Computed values

Within TPSS, Cd₃Pb₂S₃Se₂ (space group R3m, rhombohedral) (remark: doubtful: it includes the strain energy of another functional's geometry) is found to have a ΔEf of -0.49 eV atom⁻¹.
CuLiRbAs (space group P2₁/m, monoclinic) (biaxially strained by +3% in the (001) plane) was studied in vdW-DF-cx, where its calculated Eg^dir equals 0.921 eV.
Al₃Ni₂Ru (space group P-3m1, trigonal) was studied in HSEsol (remark: without LO-TO splitting), where its highest phonon wavenumber at q = 0 (without LO–TO splitting) equals 375 cm^-1.
Within HSE06, Al₆CuNiMo₂ (space group Amm2, orthorhombic) (remark: doubtful: it includes the strain energy of another functional's geometry) is found to have a ΔEf of -0.21 eV atom⁻¹.
Within optB88-vdW, fluorite-type BiO₂ is found to have a ΔEf of -1.07 eV atom⁻¹.
Within r2SCAN, W2Mo3Ni (space group Pmmm) is found to have a density of states within about 0.2 eV of the Fermi energy of 0.992 states/eV per atom.
Al₄PdGd₂Si₂ (space group I4/mmm, tetragonal) was studied in PBEsol, where its crystallographic density Dx equals 5.790 g/cm^3, its nearest-neighbor distance averaged over all atoms equals 2.646 Å, its cell length a equals 4.161 Å, its unit-cell edge length c equals 19.38 Å and its avg. NN distance at the Pd site (8 neighbors) equals 2.507 Å.
Within r2SCAN, Al₆NiRh₃ (space group Amm2, orthorhombic) (under 4 GPa) is found to have a cell length a of 4.331 Å, a cell parameter along the b axis of 4.330 Å, a unit-cell edge length c of 14.03 Å, a crystallographic density Dx of 6.684 g/cm^3, a nearest-neighbor distance averaged over all atoms of 2.519 Å and a distance from rhodium to the closest atom in its first coordination shell of 2.492 Å.
SnFe₃Te₂ (space group P6₃/mmc, hexagonal) was studied in r2SCAN+rVV10, where its ΔEf equals 0.05 eV atom⁻¹.
Within PET-OMat-S (machine-learned potential), ZrAl3-type InPd₃ (space group I4/mmm, tetragonal) (biaxially strained by +1% in the (001) plane) is found to have a mean atomic volume of 16.5 Å3/atom.
Within PET-OMAD-S (machine-learned potential), Sn4Ge10SiC (space group P1) (-0.75% biaxial strain in the (001) plane) is found to have a strain-induced change in total energy of 0.963 meV atom⁻¹ and a mean in-plane normal stress in the tension-positive convention of -0.860 GPa.
Within vdW-DF-cx, ZnPt (space group Pmmn, orthorhombic) is found to have a calculated band gap Eg of 0.00 eV.
Pd₂PtCoSi₅ (space group P3m1, trigonal) (uniaxial strain ε = +3% along [0001]) was studied in PBEsol, where its calculated band gap Eg equals 0.00 eV.
Within PBEsol+DMFT, Fe₂NbZrP₂ (space group Pmn2₁, orthorhombic) is found to have a long-time d-shell moment in the paramagnet (maximum over sites) of 0.228 Bohr magnetons, a largest instantaneous d-shell magnetic moment of 1.713 Bohr magnetons and an effective mass enhancement of 1.297.
Within HSE06, Tl2Rb2TeSe (space group C2/c) (on the lattice of Cs2Rb2TeSe) is found to have a calculated band gap Eg of 1.35 eV.
Mg₃TeSe₂ (space group Immm, orthorhombic) (biaxially strained by +2% in the (010) plane) was studied in PBEsol, where its me* equals 0.26 m0.